With r2SCAN+rVV10 + SOC, we obtain for Br_S in free-standing monolayer 1T-ZrS2 (remark: a shallow level, mostly set by the cell's size; depends on the cell's size; such values missed their lab check) a transition level above valence band (+1/0) of 1.29 eV, a transition level below conduction band (+1/0) of 0.21 eV and a transition level relative to the vacuum level (+1/0) of -5.47 eV.
With r²SCAN, we obtain for rhodium at the hafnium position in baddeleyite-type HfO2 (lowest-energy configuration for each charge state) (remark: not checked against measurements) a transition level above valence band (0/-1) of 1.31 eV, a pressure coefficient of the transition level's height above the valence band (0/-1) of 12 meV/GPa and a pressure coefficient of the transition level's depth below the conduction band (0/-1) of -6 meV/GPa.
With HSE, we obtain for an adatom of Bi on free-standing monolayer 2H-MoSe2 (remark: the defect holds the carrier little better than the perfect sheet does; the carrier is lower when delocalised; such values missed their lab check) a transition level above valence band (0/-1) of 2.29 eV, a transition level below conduction band (0/-1) of -0.31 eV and a transition level relative to the vacuum level (0/-1) of -3.43 eV.
With DD-RSH-CAM, we obtain for beryllium at the silicon position in sinoite (Si2ON2) (remark: the host's gap may be too wide) a transition level above valence band (0/-1) of 2.46 eV, a transition level below conduction band (0/-1) of 5.65 eV, a transition level above valence band (-1/-2) of 3.17 eV and a transition level below conduction band (-1/-2) of 4.94 eV.
Calculations on a fluorine–fluorine defect pair (F(i)–F(C)) in 4H-SiC (lowest-energy configuration for each charge state) with r²SCAN (remark: not checked against measurements) yield a transition level above valence band (+1/0) of 2.16 eV, a pressure coefficient of the transition level's height above the valence band (+1/0) of 5 meV/GPa and a pressure coefficient of the transition level's depth below the conduction band (+1/0) of -3 meV/GPa.
Calculations on Sn_Hf in free-standing monolayer 1T-HfS2 with r2SCAN+rVV10 + SOC (remark: such values missed their lab check) yield a transition level above valence band (-1/-2) of 1.84 eV, a transition level below conduction band (-1/-2) of -0.28 eV and a transition level relative to the vacuum level (-1/-2) of -4.80 eV.
Calculations on isolated In adatom on an unsupported hBN monolayer with HSE (remark: such values missed their lab check) yield a transition level above valence band (+1/0) of 2.41 eV and a transition level relative to the vacuum level (+1/0) of -4.16 eV.
With DD-RSH-CAM, we obtain for N on O's site in alpha-Al2O3 in R-3c (remark: an unsure finite-size correction; the host's gap may be too wide; this method missed its lab check) a transition level above valence band (+5/+4) of 2.30 eV and a transition level below conduction band (+5/+4) of 7.68 eV.
Calculations on Ge on S's site in free-standing monolayer GeS (puckered) with r2SCAN+rVV10 + SOC (remark: the same atoms are lower as another defect; such values missed their lab check) yield a transition level above valence band (+1/0) of -0.08 eV, a transition level below conduction band (+1/0) of 2.03 eV, a transition level relative to the vacuum level (+1/0) of -5.41 eV, a transition level above valence band (0/-1) of 1.40 eV, a transition level below conduction band (0/-1) of 0.55 eV and a transition level relative to the vacuum level (0/-1) of -3.93 eV.
Calculations on iridium at the indium position in ZnInGaO4 in R3m with HSE (remark: spin-orbit coupling matters here, and is left out; less sure for a partly filled d or f shell; the host's gap may be too narrow) yield a transition level above valence band (+2/+1) of 0.84 eV, a transition level below conduction band (+2/+1) of 2.20 eV, a transition level above valence band (+1/0) of 1.92 eV and a transition level below conduction band (+1/0) of 1.11 eV.
With HSE, we obtain for oxygen at the nitrogen position in Si2CN4 in Aea2 (Wyckoff 8b site, 1-fold coordinated by C, mean neighbour distance 1.21 Å) (remark: the host's gap may be too narrow; this method missed its lab check) a transition level above valence band (+1/0) of 2.88 eV, a transition level below conduction band (+1/0) of 2.93 eV, a transition level above valence band (0/-1) of 3.38 eV and a transition level below conduction band (0/-1) of 2.43 eV.
Calculations on P on O's site in α-Ga2O3 in R-3c with DD-RSH-CAM (remark: the host's gap may be too wide; this method missed its lab check) yield a transition level above valence band (+3/+1) of 3.88 eV, a transition level below conduction band (+3/+1) of 2.02 eV, a transition level above valence band (+1/-1) of 4.29 eV and a transition level below conduction band (+1/-1) of 1.61 eV.